Calculated properties

r²SCAN molecular dynamics gives the recoil ejection of HfF from the surface of hydroxylated monoclinic HfO2(001), with 7.6 bridging OH per nm², then modified (added HF: 0.9 per nm²) (18.02 eV kick of the HfF group as a whole away from the surface along its normal, attached through 6 Hf-O bonds, Hf 1.90 Å below the topmost atom, 1.06 nm² cell at 0 K, one trajectory, fragment = kicked atoms with any co-departing ligands, minus dropped ones) (remark: may be off, as the trajectory didn't conserve energy well) a F_restore on the departing fragment, t = 13.3 fs of 4.87 eV/Å, a F_restore on the departing fragment, t = 25.3 fs of 4.85 eV/Å, a F_restore on the departing fragment, t = 40.3 fs of 5.19 eV/Å, a F_restore on the departing fragment, t = 55.3 fs of 4.28 eV/Å, a F_restore on the departing fragment, t = 73.3 fs of 3.49 eV/Å and a F_restore on the departing fragment, t = 93.53 fs of 2.72 eV/Å.